Br1 Cl5 Rb2 Ru1(100) slab (I4mm), film thickness 3.5 Å; HSE06; magnetic moment 0.22 μB per atom
Al1 Mg1 Y2 (P4/mmm), Ga_Al, 1/8 substitution; HSE06; substitution energy -0.28 eV
Hf3Sn2S7Se3 (P3m1); B3PW91; computed widest gap near the Fermi level 1.576 eV; computed gap between filled and empty levels 1.576 eV
Mg5Rh4Pt (P4/mmm); PBEsol; lowest optical phonon at the zone centre (negative if imaginary) 63.14 cm⁻¹
Al1 Ga2 In1 Se6 (Cm); TM (remark: doubtful); hole mass (harmonic mean over directions) 0.666 m_e
Au1 Ga4 Ge3 Sr2 (P-4m2), Cd_Au, 1/4 substitution; HSE06; density of states within about 0.4 eV of the Fermi level 0.269 states/eV per atom
F6 Li1 Os1 (R-3); B1WC; computed gap between filled and empty levels 2.990 eV; largest spin moment on one atom 2.269 μB
Cl6 K1 Na1 Os1 (P312), Ag_Na, 1/6 substitution; PBEsol; computed gap between filled and empty levels 0.000 eV
1T-TaS2 (P-3m1), Cr substituting for Ta, 1 in 9; rVV10; density of states within about 0.4 eV of the Fermi level 0.451 states/eV per atom; spin polarisation near the Fermi level -6.39 %; net spin moment of the cell 2.239 μB; largest spin moment on one atom 2.320 μB
Ba2 N3 P1(110) slab (Cmcm), film thickness 5.5 Å; HSE06; ionization energy 2.88 eV
Al5 Cu3 Ir2 (C2/m); optPBE-vdW (remark: doubtful: it includes the strain energy of another functional's geometry); formation energy -0.47 eV per atom
HfMoN (P4/nmm); PBEsol (remark: without LO-TO splitting); highest zone-center phonon 591 cm⁻¹